| formula | space group | system | functional | minimum Au–N interatomic distance in charge state -1 [Å] | off-center displacement of Au (charge state -1) [Å] | minimum Au–N interatomic distance in charge state -2 [Å] | off-center displacement of Au (charge state -2) [Å] |
|---|---|---|---|---|---|---|---|
| monoclinic ordered Sc0.125Al0.875N | Cm | substitutional gold on the aluminum site, chemically ordered alloy, 2a site, 4 N neighbors, mean bond length 1.91 Å | HSE06 hybrid DFT | 2.14 | 0.12 | 2.23 | 0.21 |